Simulation summary

## amorphous Si3N4 film surface with NH2 and NH site densities of 4.3 and 4.3 nm⁻², respectively, reaction NH2* + pyrrole → NC4H4* + NH3, 1.16 nm² cell
HSE06-D3(BJ)//r2SCAN+rVV10 results
remark: not checked against measurements; its edge-sharing tetrahedra may be unusually reactive; one patch of a glass that a learned potential made; the slab has a lower form
adsorbed-product state energy with respect to the isolated reactants: -0.62 eV
ΔE_rxn (separated reactants → separated products): -0.42 eV
energy of desorption of the volatile product: 0.20 eV

## ZnO (P63mc) with Ga on 2.08% of the Zn sites (8.8×10²⁰ cm⁻³), periodic array of neutral dopants, at the undoped r2SCAN lattice, no spin-orbit coupling
TASK on r2SCAN geometries results
remark: not checked against measurements
dopant scattering strength for electrons 1.05 eV from the band edge at scattering vector 0.60 Å⁻¹, as rms matrix element times cell volume: 49 eV Å³

## pristine m-HfO2(-111), ordered monolayer of the thiol C8H18S (R-SH → RS* + H*, R = octyl, H* on a surface anion)
rev-vdW-DF2 results
remark: not checked against measurements; a small difference, which magnifies errors; at one density or more, protons moved, so the layer isn't quite the equation's product
differential reaction energy per molecule from 2.29 to 4.58 molecules/nm² (negative = favorable): -1.3 eV

## InGaZnO4 in the amorphous phase, O atom (bonded to 1 In and 3 Zn; 3.26 Å from the defect) at interstitial H (charge -1; as a hydroxyl; nearest metals Zn at 2.3 Å, In at 2.4 Å, Zn at 2.4 Å, Zn at 2.5 Å and Zn at 2.8 Å)
r2SCAN results
remark: such values missed their lab check; a learned potential made the glass; it may ionize in a larger cell; metals trap two of the electrons, and in HSE06 such forms are almost never as stable as charge +1; includes a lasting rearrangement of the glass; the sign means little, as η is near 1
oxygen-17 quadrupolar coupling C_Q: 2.55 MHz
ηQ: 0.94

## 4H-carborundum, H-H pair (H_i–H_i), 4H polytype, charge -1, spin 1/2, about C1 symmetry, nucleus: Si with 4 C at 1.89 to 1.90 Å and 1 H at 1.95 Å, 1.95 Å from the atom with the most spin
PBEsol on HSE06 geometries results
remark: this charge is never the stable one; the isotropic part lacks core polarization
isotropic hyperfine interaction with the ²⁹Si nucleus: -35.9 MHz
anisotropic HF interaction constant b for ²⁹Si (defined by A∥ = a + 2b): -0.40 MHz

## bare W(110), ordered monolayer of the carboxylic acid C13H10O2 (R-COOH → RCOO* + ½ H2, R = biphenyl-4-yl), 4.04 molecules per nm², 2 per cell
rev-vdW-DF2 results
remark: this kind of calculation missed its lab check; such tilts were far too large
average angle between the molecular tails and the surface normal: 13 degrees

## Rh(111) with adsorbed cyclo-CCH(O)CH2CH2CCHCHCH
rev-vdW-DF2 results
remark: this method missed its lab check
E_form (ref. H2O(g), CH4(g), H2(g)): 7.09 eV

## reaction of [MoO2(OH)2(H2O)] with C3H6O3 in water to give [MoO2(C3H5O3)(OH)(H2O)] and H2O, ligand, in any protonation state: L-lactate
DLPNO-CCSD(T)/CBS//B3LYP-D4 plus ωB97M-V/SMD solvation with no outer waters results
remark: not checked against measurements, and ωB97M-V/SMD's mean absolute error on binding constants is 8.1 log units
log10 equilibrium constant (25 °C): 2.5